- Cu₂Sn (P4/nmm): r²SCAN+rVV10 magnetization M 0.00 μB/atom
- rock-salt TiC (Fm-3m): DFT-r2SCAN magnetization M 0.00 μB/atom
- In₃AsTe₃ (Cm): HSEsol magnetization M 0.00 μB/atom
- LiNi₂Se₂ (P3̄m1): DFT-r2SCAN magnetization M 0.00 μB/atom
- MgHg₂Se₂S (Cmc2₁): DFT-HSE06 magnetization M 0.00 μB/atom
- K₂Mo₃Se₁₈ (P2₁): DFT-r2SCAN magnetization M 0.00 μB/atom
- Mg₇HgZn₁₆S₂₄ (Pm): r²SCANh magnetization M 0.00 μB/atom
- YTiNi (P4/nmm): revTPSS magnetization M 0.00 μB/atom
- Sr₃Ca₃Ru₄O₁₄ (P1): DFT-r2SCAN (remark: the magnetic order is undecided) magnetization M 0.33 μB/atom
- Pb9As4S15 (R3m): r²SCAN+rVV10 magnetization M 0.00 μB/atom
- Hg₄BeSe₅ (I4̄): DFT-r2SCAN magnetization M 0.00 μB/atom
- Pt13B2 (P-1): DFT-r2SCAN magnetization M 0.00 μB/atom
- Sc₂Ni₂Ge₃ (Cmcm): DFT-r2SCAN magnetization M 0.00 μB/atom
- Li₂PdO₃ (C2/m): r²SCAN+rVV10 magnetization M 0.00 μB/atom
- PbTe₂ (I4/mcm): DFT-PBEsol magnetization M 0.00 μB/atom
- Ni₂GaS₃ (Cc): DFT-r2SCAN magnetization M 0.00 μB/atom